Simulation summary

InGaZnO₄ (amorphous), Zn atom (bonded to 3 O; to 4 O without the defect; 2.71 Å from the defect) at interstitial H (charge -1; as a hydroxyl; nearest metals Ga at 2.5 Å, Ga at 2.7 Å, In at 2.7 Å, Zn at 2.7 Å and Ga at 2.8 Å) by LAK on r2SCAN geometries (remark: such values missed their lab check; a learned potential made the glass; it may ionize in a larger cell; metals trap two of the electrons, and in HSE06 such forms are almost never as stable as charge +1; includes a lasting rearrangement of the glass) -> zinc-67 quadrupolar coupling C_Q 52.8 MHz